formula, system, theory, remark, migration barrier at +2% biaxial strain in the (001) plane in the most favourable orientation [eV]
cubic GaP, "diffusion of interstitial Ni, path: the lowest for long-range travel, charge 0", r²SCAN, it may have changed its form; not checked against measurements, 0.646